Calculated properties

Crystal, Space group, Case, Theory, Result
CaCo2As2, -, "(101)-oriented film, ca. 11 Å thick, in the ordered crystal's own setting, outermost As sites occupied by Sb", DFT (PBEsol), mean nearest-neighbour distance 2.419 Å; geometric thickness (center to center of the outermost atoms) 10.71 Å; nearest-neighbour separation between a substitutional atom and the host film 2.378 Å
NiCu (110), Pm-3m, 10.0-Å-thick slab, DFT (PBE), mean nearest-neighbour distance 2.434 Å; separation of the film's two opposite outermost atomic planes 8.132 Å; shortest interatomic distance 2.410 Å
Ru, Fm-3m, "(111) surface, 6.5 Å film", DFT (PBEsol), mean nearest-neighbour distance 2.600 Å; separation of the film's two opposite outermost atomic planes 4.192 Å; shortest interatomic distance 2.600 Å
Ta2S5 (010), Pmmn, 21.9-Å-thick slab, DFT (PBEsol), mean nearest-neighbour distance 2.266 Å; separation of the film's two opposite outermost atomic planes 20.61 Å; shortest interatomic distance 2.161 Å